Calculated properties

Q: What does TPSS give for BaAgAlF6 (P312)?
A: The E_onset (α = 10 μm⁻¹) is 6.603 eV, the R at 589 nm is 4.079 %, the real refractive index (589 nm) is 1.506, the imaginary part of the refractive index at 589 nm is 0.000, the real refractive index (193 nm) is 1.775 and the imaginary part of the refractive index at 193 nm is 0.080.